With r2SCAN with the gap of HSE06, with independent particles, we obtain for ZnLa2O4 (No. 62) a max. principal RI (λ = 532 nm) of 1.97.

With r2SCAN with the gap of HSE06, with independent particles, we obtain for Nowotny–Juza MgLiAs a max. principal RI (λ = 532 nm) of 2.99.

With r2SCAN with the gap of HSE06, with independent particles, we obtain for Sr3MoO6 (R-3) a max. principal RI (λ = 532 nm) of 2.12.

Calculations on HfIn2O5 (No. 62) with r2SCAN with the gap of HSE06, with independent particles yield a max. principal RI (λ = 532 nm) of 2.15.